First-principles data

compound, space group, case, method, result
PdCu4, I4/m, "+2.25% uniaxial strain along [001], other dimensions held", GGA-PBEsol, "near-Fermi-level density of states (DOS, window half-width ≈ 0.2 eV) 0.330 states/eV per atom; strain energy 3.910 meV per atom; σ_uniaxial (tensile > 0) 4.520 GPa"
TiGaSi, "Cmcm, No. 63", -, optB86b-vdW, "near-Fermi-level density of states (DOS, window half-width ≈ 0.2 eV) 0.529 states/eV per atom"